Simulation summary

| formula | symmetry | theory | formation energy relative to the convex hull [meV per atom] | atomisation energy per atom [eV/atom] | crystal density [g/cc] | SOC-corrected formation energy [eV/atom] |
|---|---|---|---|---|---|---|
| Li$_2$ZrWN$_4$ | Pmn2$_1$, #31 | DFT-r2SCAN | 15 | 5.60 | 5.92 | -1.101 |